Calculated properties

## Pt₈Ge₃Si₅ [Pm, No. 6], neutral Ge on the Si site (site 2 of 4), 32-atom cell
PBE results
N(E) within ~0.4 eV of EF: 0.279 states/eV per atom

## Mg3MnTe4 [P-4m2], neutral Te vacancy (next to 4 Mg), 32-atom cell
PBE results
mean radial displacement of the defect's first coordination shell (positive outward): -0.290 Å
max. displacement of host atoms: 0.650 Å